Formula	Space group	Functional	Calculated E_gap [eV]
Ti₂TeS₂	P2₁/m	HSE06	0.27
InAuTl₂Br₆	P1	r2SCAN+rVV10	2.22
TiKCsSeS₂	C2/m	HSE06	2.24
Mo₂BaTl₂O₈	R3̄m	HSE06	4.67